Computed values

[r2SCAN+rVV10] Ru (0001), bare, reaction Hf(MeCp)2Me2 → C14H19Hf* + H* (by C-H scission; Hf(MeCp)2Me2 = dimethylbis(methylcyclopentadienyl)hafnium) at a full inhibitor layer of butanethiol (bound by BuSH → C4H9S* + ½ H2; 5.7 per nm²), less one molecule per cell,, 1.57 nm² cell: transition-state C–H distance (reacting atoms) = 1.68 Å, transition-state H–Ru distance (reacting atoms) = 1.69 Å, transition-state C–Ru distance (reacting atoms) = 2.44 Å
[r2SCAN+rVV10] bare W(110), reaction Hf(NMe2)4 → C8H23HfN4* + H* (by C-H scission; Hf(NMe2)4 = tetrakis(dimethylamido)hafnium) at a full inhibitor layer of (tert-butyl)(dimethylamino)dimethylsilane (bound by SiMe2(tBu)(NMe2) → SiC8H20N* + ½ H2; 2.0 per nm²), less one molecule per cell,, 1.48 nm² cell (remark: an unconfirmed saddle): transition-state C–H distance (reacting atoms) = 1.38 Å, transition-state H–W distance (reacting atoms) = 1.84 Å, transition-state C–W distance (reacting atoms) = 2.45 Å
[r2SCAN+rVV10] Cu (111), bare, reaction Ru(EtCp)(dmpd) → C14H19Ru* + H* (by C-H scission; Ru(EtCp)(dmpd) = (2,4-dimethylpentadienyl)(ethylcyclopentadienyl)ruthenium) at a full inhibitor layer of acetylacetone (enol) (bound by Hacac → C5H7O2* + ½ H2; 2.7 per nm²), less one molecule per cell,, 1.48 nm² cell (remark: the inhibitors move aside, over an unknown barrier): transition-state C–H distance (reacting atoms) = 1.60 Å, transition-state H–Cu distance (reacting atoms) = 1.65 Å, transition-state C–Cu distance (reacting atoms) = 2.05 Å